Computed values

Crystal; Space group; Theory; Remark; Energy relative to the Ibam structure [meV/atom]
hexagonal SiS2; P63/mmc, no. 194; PET-MAD-S 1.6 (machine-learned potential); doubtful: it includes the strain energy of another functional's geometry; 631.0
ilmenite-type ZnSiO3; -; DFT-PBEsol; doubtful: it includes the strain energy of another functional's geometry; 13.69
cubic SiSe2; Pa-3, no. 205; PET-OMat-S (machine-learned potential); doubtful: it includes the strain energy of another functional's geometry; 450.4